[r2SCAN+rVV10] Ta3N5 in non-crystalline form, reaction Ta-N + NH3 → Ta-NH2 + H-N of one molecule with one Ta-N bond, representative Ta–N bond of 2.08 Å, attacked Ta 6-coordinated by N, leaving N bonded to 4 Ta at 99°, 103° and 110° to the bond, product state (remark: a learned potential made the glass; other bonds change too; the molecule splits at another bond first; the attacked bond doesn't fully break; the search may have missed a lower form): distance from the attacked Ta to the leaving N = 2.17 Å, distance from the attacked Ta to the molecule's N = 2.19 Å, distance from the molecule's N to the transferred H = 2.42 Å, distance from the leaving N to the transferred H = 1.03 Å